With rev-vdW-DF2, we obtain for a coherent epitaxial Co film on Ni(111) (remark: the same calculation in r2SCAN+rVV10 missed its lab check on wetting; the program warned about an electronic state) a formation energy per atom of monolayer 2 relative to the unstrained bulk metal of -0.07 eV and a formation energy per atom of monolayer 3 relative to the unstrained bulk metal of 0.05 eV.